Calculated properties

1. Sr2HfSnO6 in No. 12, P = 3 GPa: optB88-vdW (remark: doubtful) electron effective mass m* 0.41 m_0
2. NaLiTa2O6 in No. 123: PBE (remark: doubtful) electron effective mass m* 0.42 m_0
3. KScZr2O6 in No. 25: SCAN electron effective mass m* 2.59 m_0
4. InGa2P3 in No. 119, uniaxially strained by -3.6% along [100], zero transverse strain: rVV10 electron effective mass m* 0.10 m_0
5. SnGe3Se4 in No. 6, +3.38% shear, axes [010] and [001]: LDA electron effective mass m* 0.17 m_0
6. spinel Y2CdS4, biaxially strained by +1% in the (001) plane: r2SCAN electron effective mass m* 0.26 m_0
7. HfZrTi2O8 in No. 21, +2% biaxial (100) strain at constant perpendicular cell length: GLLB-SC (remark: doubtful) electron effective mass m* 1.17 m_0
8. Cd2SSe in No. 156, biaxially strained by +1.6% in the (10-10) plane: LDA (remark: doubtful: the gap is so narrow that the bands may be inverted) electron effective mass m* 0.04 m_0
9. Cs4HFCl2 in No. 65: PBE (remark: doubtful) electron effective mass m* 0.91 m_0
10. WMoSSe3 in No. 156: GFN1-xTB (tight binding) (remark: doubtful: it relaxed to a cell whose proportions differ from the given one's by over 8%) electron effective mass m* 0.84 m_0
11. Cd5MnSe2Te4 in No. 8: PBE electron effective mass m* 0.05 m_0
12. MnZrO3 in No. 148: PBE (remark: doubtful) electron effective mass m* 2.40 m_0
13. GeSn3O8 in P312: PBEsol electron effective mass m* 0.45 m_0
14. CaMgNH in I41md: GLLB-SC electron effective mass m* 0.74 m_0
15. MgZnSSe in No. 156: PBE electron effective mass m* 0.17 m_0
16. 2H-CuGaO2 in P63/mmc, -1% biaxial strain in the (11-20) plane: LDA electron effective mass m* 0.51 m_0
17. Pb2TiSnO6 in No. 107, biaxially strained by +0.8% in the (001) plane: r2SCAN electron effective mass m* 0.33 m_0
18. MgCd3S2Se2 in No. 156: PBEsol electron effective mass m* 0.11 m_0
19. Na2O in No. 225: PBEsol electron effective mass m* 0.31 m_0
20. TaVMoO8 in No. 8, biaxially strained by -3% in the (100) plane: PBEsol electron effective mass m* 1.14 m_0
21. Zn4S3Se in Pm, +1.5% uniaxial strain along [001], other dimensions held: r2SCAN electron effective mass m* 0.18 m_0
22. HfSiO4 in No. 65: PW91 electron effective mass m* 0.52 m_0
23. wurtzite-derived ZnSiN2, uniaxially strained by -3% along [010], zero transverse strain: PBEsol electron effective mass m* 0.35 m_0
24. LuBiAl2O6 in No. 146, biaxially strained by -2.4% in the (0001) plane: PBE electron effective mass m* 0.46 m_0
25. Al6N5P in Cm: SCAN electron effective mass m* 0.28 m_0
26. LaScO3 in No. 156: PBEsol electron effective mass m* 1.01 m_0
27. Bi5SbSe4Te5 in No. 8: PBE+D3 (remark: doubtful: the gap is so narrow that the bands may be inverted) electron effective mass m* 0.18 m_0
28. wurtzite CdS: LDA electron effective mass m* 0.10 m_0 [observed: electron mass 0.21 m_e (average weighted mass)]
29. HfWO5 in No. 107: LDA (remark: doubtful) electron effective mass m* 0.41 m_0
30. Cr2Cl3I3 in No. 38: PBE (remark: doubtful) electron effective mass m* 1.50 m_0
31. AgP2BiSe6, nanosheet, +1.5% equibiaxial in-plane strain: PBE electron effective mass m* 0.22 m_0
32. PAsO4 in No. 62, -2.4% biaxial (001) strain at constant perpendicular cell length: PBE+D3(BJ) electron effective mass m* 1.10 m_0